DFT results

According to r2SCAN+D3(BJ), Al2 O5 Zr1 (Cmcm) has an ε∞ (isotropic average) of 3.441 and a long-wavelength index of refraction (isotropic average) of 1.855.

Experimentally, BaZrO3 (Pm-3m) has an electronic permittivity of 4. At the r2SCAN+D3(BJ)-ATM level, BZO (I4/mcm) shows an ε∞ (isotropic average) of 4.485, a long-wavelength index of refraction (isotropic average) of 2.118 and a ne − no of 0.002.